At the DFT-LDA level, a neutral Mo vacancy in RbInMo2O8 (P-3m1) (36-atom cell) shows a net spin moment of the cell of 6 μB and a largest spin moment on one atom of 1.817 μB.

At the DFT (PBEsol) level, LaPdGe2Si (I4mm, #107) shows a bulk modulus of 106 GPa.

According to HSE06 hybrid DFT, the (100) surface plane of Pd3AsSe (C2/m, #12) (15.3 Å slab) has a density of states within about 0.2 eV of the Fermi level of 0.369 states/eV per atom.

According to MACE-MPA-0 (machine-learned potential), the (001) surface plane of La3IrPt (C2/m, #12) (9.4 Å slab) has a surface energy of 0.35 J/m2.